Computed values

compound  case  method  remark  result
subsurface interstitial O under the ferromagnetic Co(0001) surface  O in its lowest-energy position at depths up to 2.15 Å, 2.1 atoms nm⁻²  rev-vdW-DF2  -  height of O above the clean surface's top atoms -0.67 Å; distance from O to the nearest Co 1.85 Å; Bader charge of O -1.07 e; change in the slab's magnetic moment 0.3 μB
O in place of one Si atom in the top plane of the Si-terminated MnP-type RhSi(011) surface  shortest axis b, longest axis c, oxygen relaxes out of the lattice site  rev-vdW-DF2  -  height of O above the clean surface's top atoms -0.06 Å; displacement of O from the lattice site 0.90 Å; distance from O to the nearest Si 1.70 Å; Bader charge of O -1.21 e; largest displacement of a host atom 0.13 Å
transition state for O diffusion into Al/Co-terminated CoAl(110)  the most weakly bound atom of an adsorbed layer of 10.3 O atoms/nm² (7 per cell), with the others left on the surface, between its most stable site up to 2.15 Å deep and that 2.15 to 4.3 Å deep  rev-vdW-DF2  -  height of O above the clean surface's top atoms -1.90 Å; distance from O to the nearest Co 1.81 Å; distance from O to the nearest Al 1.87 Å; distance from O to the nearest other O of the layer 3.41 Å; Bader charge of O -1.46 e
O in place of one Si atom in the top plane of the Ru/Si-terminated CsCl-type RuSi(110) surface  structural relaxation displaces oxygen from the site  rev-vdW-DF2  metastable, as the impurity lies lower away from the site  height of O above the clean surface's top atoms 0.63 Å; displacement of O from the lattice site 1.74 Å; distance from O to the nearest Si 1.66 Å; Bader charge of O -1.30 e; largest displacement of a host atom 0.33 Å
O substituting for one Ni atom at a depth of 0.7 Å in Si-terminated NiSi2(111)  structural relaxation displaces oxygen from the site  rev-vdW-DF2  -  height of O above the clean surface's top atoms 0.89 Å; displacement of O from the lattice site 1.75 Å; distance from O to the nearest Si 1.72 Å; Bader charge of O -1.56 e; largest displacement of a host atom 0.72 Å
O-doped Nb(110) (one substitutional dopant, site 2.2 Å below the surface)  structural relaxation displaces oxygen from the site  rev-vdW-DF2  metastable, as a structure with a displaced host atom lies lower  height of O above the clean surface's top atoms -3.33 Å; displacement of O from the lattice site 1.49 Å; distance from O to the nearest Nb 2.12 Å; Bader charge of O -1.28 e; largest displacement of a host atom 0.31 Å
O at a subsurface interstitial site of Si-terminated tetragonal WSi2(112)  least strongly bound atom of the O adlayer (4.8 nm⁻², 4 per cell), lowest-energy site at a depth of 2.15 to 4.3 Å, other adatoms remaining on the surface  rev-vdW-DF2  -  height of O above the clean surface's top atoms -3.59 Å; distance from O to the nearest Si 1.81 Å; distance from O to the nearest W 2.05 Å; distance from O to the nearest other O of the layer 4.53 Å; Bader charge of O -1.60 e
O-doped Ru(10-11) (one substitutional dopant, site 2.3 Å below the surface)  structural relaxation displaces oxygen from the site  rev-vdW-DF2  metastable, as the impurity lies over 1 eV lower away from the site  height of O above the clean surface's top atoms -1.23 Å; displacement of O from the lattice site 1.07 Å; distance from O to the nearest Ru 1.93 Å; Bader charge of O -0.80 e; largest displacement of a host atom 0.13 Å
O-substituted RuAl(110) (one Al replaced in the terminating Al/Ru plane)  structural relaxation displaces oxygen from the site  rev-vdW-DF2  metastable, as the impurity lies lower away from the site  height of O above the clean surface's top atoms 1.22 Å; displacement of O from the lattice site 2.14 Å; distance from O to the nearest Ru 1.87 Å; Bader charge of O -0.78 e; largest displacement of a host atom 0.25 Å
interstitially dissolved O in the subsurface region of Al3Sc(111) terminated by Al and Sc  energetically most favourable site 2.15–4.3 Å into the slab, at 1.1 O atoms per square nanometre  rev-vdW-DF2  -  height of O above the clean surface's top atoms -3.17 Å; distance from O to the nearest Al 1.86 Å; distance from O to the nearest Sc 2.10 Å; Bader charge of O -1.78 e
saddle point for O migration into the W(110) surface  1.8 O atoms/nm², between its most stable site on the surface and that 2.15 to 4.3 Å deep  rev-vdW-DF2  -  height of O above the clean surface's top atoms -2.32 Å; distance from O to the nearest W 1.95 Å; Bader charge of O -1.25 e
subsurface O interstitial in Al(111)  energetically most favourable site 2.15–4.3 Å into the slab, at 2.0 O atoms per square nanometre  rev-vdW-DF2  -  height of O above the clean surface's top atoms -2.95 Å; distance from O to the nearest Al 1.89 Å; Bader charge of O -1.85 e
Si-terminated Mo3Si(110) surface with one Si atom at 3.2 Å depth replaced by O  structural relaxation displaces oxygen from the site  rev-vdW-DF2  -  height of O above the clean surface's top atoms -2.23 Å; displacement of O from the lattice site 1.12 Å; distance from O to the nearest Mo 1.99 Å; Bader charge of O -1.08 e; largest displacement of a host atom 0.24 Å
interstitial oxygen just below the silicon-terminated (011) surface of IrSi  axes b < a < c, the most weakly bound atom of an adsorbed layer of 5.1 O atoms/nm² (4 per cell), with the others left on the surface, most stable site 2.15 to 4.3 Å deep  rev-vdW-DF2  the layer reconstructs the surface, and other reconstructions may be lower; a whole plane shifted sideways, so it may depend on the slab's size; metastable, as a structure with another adatom moved lies lower  height of O above the clean surface's top atoms -4.12 Å; distance from O to the nearest Si 1.68 Å; distance from O to the nearest Ir 2.12 Å; distance from O to the nearest other O of the layer 5.60 Å; Bader charge of O -1.24 e
O/NiAl(110) (Al–Ni-terminated surface)  oxygen in the energetically favored site, area density 1.4 nm⁻²  rev-vdW-DF2  -  height of O above the clean surface's top atoms 1.00 Å; distance from O to the nearest Al 1.81 Å; distance from O to the nearest Ni 1.99 Å; Bader charge of O -1.48 e
O in place of one Rh atom 4.0 Å below the Rh(110) surface  O relaxes off the site  rev-vdW-DF2  -  height of O above the clean surface's top atoms -4.76 Å; displacement of O from the lattice site 0.97 Å; distance from O to the nearest Rh 1.99 Å; Bader charge of O -0.75 e; largest displacement of a host atom 0.06 Å
O in place of one Si atom 1.9 Å below the Si-terminated NbSi2(10-12) surface  O relaxes off the site  rev-vdW-DF2  metastable, as a structure with a displaced host atom lies lower  height of O above the clean surface's top atoms -0.20 Å; displacement of O from the lattice site 1.92 Å; distance from O to the nearest Si 1.77 Å; distance from O to the nearest Nb 2.00 Å; Bader charge of O -1.38 e; largest displacement of a host atom 0.32 Å
O/Cu(100)  oxygen in the energetically favored site, area density 1.7 nm⁻²  rev-vdW-DF2  -  height of O above the clean surface's top atoms 0.87 Å; distance from O to the nearest Cu 1.99 Å; Bader charge of O -0.99 e